formula & symmetry & theory & result \\
\hline
HfMgZnZr & P4mm & PET-OMat-S (machine-learned potential) & C44 61.92 GPa; Poisson's ratio (Hill) 0.268; longitudinal acoustic velocity (polycrystalline average) 4.063 km/s; polycrystalline transverse sound velocity 2.288 km/s; Θ$_{D}$ (elastic) 276.8 K \\
HfRu$_{6}$Zn & P-6m2 & MACE-MPA-0 (machine-learned potential) & C44 57.53 GPa; maximum zone-centre phonon frequency ω$_{max}$ of the modelled cell 201.2 cm-1; Poisson's ratio (Hill) 0.367; longitudinal acoustic velocity (polycrystalline average) 4.828 km/s; polycrystalline transverse sound velocity 2.213 km/s; Θ$_{D}$ (elastic) 301.8 K \\
Co3Cu4 & R-3m & EAM (force field) & C44 49.31 GPa; Poisson's ratio (Hill) 0.311 \\
Co$_{5}$CuNi & R3m & EAM (force field) & C44 54.96 GPa; Poisson's ratio (Hill) 0.329; longitudinal acoustic velocity (polycrystalline average) 5.354 km/s; polycrystalline transverse sound velocity 2.706 km/s; Θ$_{D}$ (elastic) 403.6 K \\
GaHf$_{3}$N$_{2}$ & P6$_{3}$/mmc & MACE-MPA-0 (machine-learned potential) & C44 110.1 GPa; Poisson's ratio (Hill) 0.268 \\
As$_{3}$In$_{7}$Sb$_{4}$ & R3m & PET-OMat-S (machine-learned potential) & C44 16.80 GPa; Poisson's ratio (Hill) 0.294; empirically estimated Vickers hardness 2.912 GPa \\
NiZn$_{3}$Zr$_{2}$ & P6$_{3}$/mmc & PET-OMat-S (machine-learned potential) & C44 64.13 GPa; Poisson's ratio (Hill) 0.296; longitudinal acoustic velocity (polycrystalline average) 4.914 km/s; polycrystalline transverse sound velocity 2.644 km/s; Θ$_{D}$ (elastic) 348.7 K \\
Co$_{4}$Rh$_{3}$ & R3m & MACE-MPA-0 (machine-learned potential) & C44 94.87 GPa; Poisson's ratio (Hill) 0.285; longitudinal acoustic velocity (polycrystalline average) 6.022 km/s; polycrystalline transverse sound velocity 3.304 km/s; Θ$_{D}$ (elastic) 470.3 K \\
LaMgRhSi$_{2}$ & I-4m2 & PET-OMat-S (machine-learned potential) & C44 72.73 GPa; Poisson's ratio (Hill) 0.270; longitudinal acoustic velocity (polycrystalline average) 5.591 km/s; polycrystalline transverse sound velocity 3.138 km/s; Θ$_{D}$ (elastic) 389.8 K \\
MgPSn & P4/nmm & SevenNet-0 (machine-learned potential) & C44 5.46 GPa; Poisson's ratio (Hill) 0.351; longitudinal acoustic velocity (polycrystalline average) 3.508 km/s; polycrystalline transverse sound velocity 1.680 km/s; Θ$_{D}$ (elastic) 187.4 K \\
Cs$_{4}$La$_{4}$S$_{3}$SeTe$_{4}$ & R3m & PET-OMAD-S (machine-learned potential) & C44 17.85 GPa; maximum zone-centre phonon frequency ω$_{max}$ of the modelled cell 230.7 cm-1; formation energy referenced to the R3m phases of LaCsSeTe and LaCsSTe 0.707 meV per atom; Poisson's ratio (Hill) 0.287; longitudinal acoustic velocity (polycrystalline average) 3.129 km/s; polycrystalline transverse sound velocity 1.710 km/s \\
CaMgP$_{2}$Te$_{6}$ & R3 & MACE-MPA-0+D3(BJ) (machine-learned potential) & C44 15.91 GPa; maximum zone-centre phonon frequency ω$_{max}$ of the modelled cell 408.2 cm-1; Poisson's ratio (Hill) 0.269 \\
AgAl$_{3}$Ge$_{2}$La$_{3}$ & P-62m & SevenNet-0 (machine-learned potential) & C44 24.19 GPa; Poisson's ratio (Hill) 0.423; longitudinal acoustic velocity (polycrystalline average) 3.430 km/s; polycrystalline transverse sound velocity 1.253 km/s; Θ$_{D}$ (elastic) 148.4 K \\
Y3Ag2In & P4/mmm & SevenNet-l3i5 (machine-learned potential) & C44 27.48 GPa; Poisson's ratio (Hill) 0.358; longitudinal acoustic velocity (polycrystalline average) 3.676 km/s; polycrystalline transverse sound velocity 1.729 km/s; Θ$_{D}$ (elastic) 197.5 K \\
Rb2LiAlF6 & P-3m1, no. 164 & SevenNet-l3i5 (machine-learned potential) & C44 1.08 GPa; Poisson's ratio (Hill) 0.350 \\
HfTa4Sb4 & I4/m & PET-MAD-S 1.6 (machine-learned potential) & C44 71.31 GPa; maximum zone-centre phonon frequency ω$_{max}$ of the modelled cell 209.2 cm-1; formation energy referenced to the I4/m phases of Hf$_{5}$Sb$_{4}$ and Ta$_{5}$Sb$_{4}$ 45.08 meV per atom; Poisson's ratio (Hill) 0.282; longitudinal acoustic velocity (polycrystalline average) 4.071 km/s; polycrystalline transverse sound velocity 2.243 km/s \\
CsLuTe$_{2}$ & R-3m & PET-OMAD-S (machine-learned potential) & C44 19.92 GPa; Poisson's ratio (Hill) 0.284; longitudinal acoustic velocity (polycrystalline average) 2.726 km/s; polycrystalline transverse sound velocity 1.497 km/s; Θ$_{D}$ (elastic) 149.2 K \\
CoCu$_{2}$Ni$_{3}$ & P-3m1 & EAM (force field) & C44 64.42 GPa; Poisson's ratio (Hill) 0.293; longitudinal acoustic velocity (polycrystalline average) 5.354 km/s; polycrystalline transverse sound velocity 2.897 km/s; Θ$_{D}$ (elastic) 430.0 K \\
Ag2Ti2HfS6 & P-31m & MACE-MPA-0 (machine-learned potential) & C44 2.84 GPa; Poisson's ratio (Hill) 0.409 \\
NbSbTi$_{2}$ & P4/mmm & MACE-MPA-0 (machine-learned potential) & C44 56.38 GPa; Poisson's ratio (Hill) 0.332; longitudinal acoustic velocity (polycrystalline average) 5.406 km/s; polycrystalline transverse sound velocity 2.711 km/s; Θ$_{D}$ (elastic) 343.4 K \\
AmP & Fm-3m & DFT (r2SCAN) & C44 33.51 GPa; largest on-site spin moment 5.952 Bohr magnetons; Poisson's ratio (Hill) 0.219; longitudinal acoustic velocity (polycrystalline average) 3.780 km/s; polycrystalline transverse sound velocity 2.269 km/s; Θ$_{D}$ (elastic) 258.5 K \\
CuGaMg$_{3}$PdY$_{3}$ & P-6 & MACE-MPA-0 (machine-learned potential) & C44 44.87 GPa; Poisson's ratio (Hill) 0.311 \\
CoRh & P3m1 & PET-OMat-S (machine-learned potential) & C44 77.65 GPa; Poisson's ratio (Hill) 0.274 \\
LaNiRhSbSn & P4/nmm & DFT-PBEsol & C44 61.59 GPa; Poisson's ratio (Hill) 0.312; longitudinal acoustic velocity (polycrystalline average) 4.572 km/s; polycrystalline transverse sound velocity 2.389 km/s; Θ$_{D}$ (elastic) 292.6 K \\
RuRh2Pd & R-3m & MACE-MPA-0 (machine-learned potential) & C44 95.81 GPa; Poisson's ratio (Hill) 0.289; longitudinal acoustic velocity (polycrystalline average) 5.885 km/s; polycrystalline transverse sound velocity 3.204 km/s; Θ$_{D}$ (elastic) 438.1 K \\
BaCdOPo & P63mc & PET-MAD-S 1.6 (machine-learned potential) & C44 20.69 GPa; Poisson's ratio (Hill) 0.303; longitudinal acoustic velocity (polycrystalline average) 3.227 km/s; polycrystalline transverse sound velocity 1.715 km/s; Θ$_{D}$ (elastic) 185.7 K \\
Co$_{2}$MoSi$_{3}$ & R3m & MACE-MPA-0 (machine-learned potential) & C44 59.52 GPa; Poisson's ratio (Hill) 0.338; longitudinal acoustic velocity (polycrystalline average) 6.795 km/s; polycrystalline transverse sound velocity 3.363 km/s; Θ$_{D}$ (elastic) 468.2 K \\
HgAlSCl & P3m1 & MACE-MPA-0 (machine-learned potential) & C44 1.37 GPa; Poisson's ratio (Hill) 0.330 \\
C$_{5}$HfZr$_{4}$ & I4/mmm & PET-OMat-S (machine-learned potential) & C44 147.0 GPa; Poisson's ratio (Hill) 0.212; longitudinal acoustic velocity (polycrystalline average) 7.481 km/s; polycrystalline transverse sound velocity 4.522 km/s; Θ$_{D}$ (elastic) 633.7 K \\
Ca$_{2}$O$_{3}$Sr & P-3m1 & rigid-ion Morse (force field) & C44 76.56 GPa; Poisson's ratio (Hill) 0.269; longitudinal acoustic velocity (polycrystalline average) 6.604 km/s; polycrystalline transverse sound velocity 3.714 km/s; Θ$_{D}$ (elastic) 502.9 K \\
TiNb2Ga2 & P4/mbm & MACE-MPA-0 (machine-learned potential) & C44 118.9 GPa; Poisson's ratio (Hill) 0.270; longitudinal acoustic velocity (polycrystalline average) 6.138 km/s; polycrystalline transverse sound velocity 3.448 km/s; Θ$_{D}$ (elastic) 445.7 K \\
Fe$_{4}$PdPt$_{4}$ & I4/mmm & MACE-MPA-0 (machine-learned potential) & C44 114.6 GPa; maximum zone-centre phonon frequency ω$_{max}$ of the modelled cell 212.8 cm-1; formation energy referenced to the I4/mmm phases of Fe$_{4}$Pd$_{5}$ and Fe$_{4}$Pt$_{5}$ -2.300 meV per atom; Poisson's ratio (Hill) 0.316; longitudinal acoustic velocity (polycrystalline average) 4.627 km/s; polycrystalline transverse sound velocity 2.398 km/s \\